Within DD-RSH-CAM, the K interstitial (K_i) in rhombohedral germanium telluride (remark: the guest may have taken a host atom's site; this charge state isn't settled) is found to have a distance from the K atom to its nearest neighbour, Ge (charge +1) of 3.06 Å and a distance from the K atom to its nearest neighbour, Te (charge -1) of 3.22 Å.